Simulation summary

At the r2SCAN-D4//ωB97X-D3(BJ) level, the HfH₂ + Cl⁺ + 2e⁻ channel in the electron ionization of gas-phase HfH₂Cl (remark: not checked against measurements) shows a thermochemical threshold energy at 0 K of 18.58 eV. According to r2SCAN+rVV10 with HSE06 band edges, a boron dopant on a tellurium site in rhombohedral bismuth telluride [R-3m, no. 166] (on the 6c site with 3 Bi + 2 Te neighbours at a mean 3.36 Å) (remark: spin-orbit coupling matters here, and is left out; a charge may not be stable; this method missed its lab check) has a transition level above valence band (-1/-2) of 0.63 eV and a transition level below conduction band (-1/-2) of 0.21 eV. According to r2SCAN+rVV10//rev-vdW-DF2, CH₃CHC/Rh(211) (remark: the same calculation in rev-vdW-DF2 missed its lab check; the slab's lower magnetic state isn't used) has a formation energy (against CH4(g) and H2(g)) of 2.02 eV. According to r²SCAN, YPt₂Sn [P6₃/mmc, no. 194] has a lattice constant a of 4.526 Å and a lattice constant c of 9.091 Å. According to rev-vdW-DF2, CH₃OH bound to the (001) face of β-Mo₂N terminated by both molybdenum and nitrogen (remark: this method missed its lab check on binding energies) has a harmonic free energy of adsorption at 10 Pa (200 °C) of 0.21 eV, a harmonic free energy of adsorption at 10 Pa (300 °C) of 0.45 eV and a harmonic free energy of adsorption at 10 Pa (400 °C) of 0.68 eV. According to r2SCAN on r2SCAN+rVV10 geometries, a surface O atom (bonded to 3 Hf, and to Ru of the adsorbate; 1.4 Å below the adsorbate-free surface's top heavy atom; one of 2 alike) beside the adsorbed product of the step O-H* + Ru(EtCp)2 → O-Ru(EtCp)* + EtCpH on HfO₂(-111) (monoclinic, hydroxylated, 2.3 terminal OH nm⁻² + 2.3 bridging OH nm⁻²) (coverage 0.76 per nm²) (remark: the product may have lower forms) has a Bader charge of O (ground state) of -1.31 e, a Bader charge of O (with the core hole, counting its charge) of -0.82 e and a range of the initial-state O 1s shifts over the like atoms (highest less lowest) of 0.19 eV. At the HSE06 level, nitrogen substituting for oxygen in amorphous InGaZnO₄ with a low density of 5.53 g/cm³ (mean over 3 sites with 1 In + 1 Ga + 2 Zn around the defect's anion, Fermi level at the conduction band minimum, against ½N2 and ½O2) (remark: a learned potential made the glass; not checked against measurements, and a related check on crystals missed) shows a formation energy (charge -1) of 3.74 eV. According to ωB97X-D3(BJ), gaseous PhEt⁺ (doublet, cation of: ethylbenzene) has a shortest C-H bond length of 1.091 Å, a longest C-H bond length of 1.111 Å, a shortest C-C bond length of 1.370 Å and a longest C-C bond length of 1.523 Å. At the rev-vdW-DF2 level, the band of the O-H stretch of OH bonded to three Zn (3 modes per cell) at the reacting site before the step O-H* + MoO2Cl2 → O-MoO2Cl* + HCl on hydroxylated wurtzite ZnO(0001) (5.6 bridging OH/nm²) (1.1 nm² cell) (remark: the slab has an unscreened polarization field) shows a mean length of the stretching bonds of 0.972 Å. According to RPBE-D3//r2SCAN+rVV10, TiBr₄ adsorbed on the hydroxylated α-Al₂O₃ (0001) surface (15.3 bridging OH nm⁻²) (coverage 0.73 per nm², intact) (remark: not checked against measurements) has an adsorption energy (negative if bound) of -1.31 eV. According to ωB97M-V//ωB97X-D3(BJ), the reaction Ge(NH₂)₄(g) + e⁻ → Ge(NH₂)₃⁺(g) + NH₂⁻(g) + e⁻ (remark: not checked against measurements) has a thermochemical threshold energy at 0 K of 9.12 eV. According to transition-state theory on rev-vdW-DF2//r2SCAN+rVV10, the reaction W-[C2H6Si]* + HfCl4 → W-HfCl3* + [C2H6Si]Cl* at a full inhibitor layer of dichlorodimethylsilane (bound by SiMe2Cl2 → SiC2H6* + 2 Cl*; 2.0 per nm²) on bare W(110) surface (1.48 nm² cell, gas at 10 Pa) (remark: not checked against measurements; from a constrained structure, not a true saddle; the product can fall back, so it assumes a further step that takes 1 s; with estimated vibrations) has a log10 of the net rate per site in s⁻¹, ignoring competing reactions (150 °C) of -25.5, a log10 of the net rate per site in s⁻¹, ignoring competing reactions (250 °C) of -23.3 and a log10 of the net rate per site in s⁻¹, ignoring competing reactions (350 °C) of -21.8.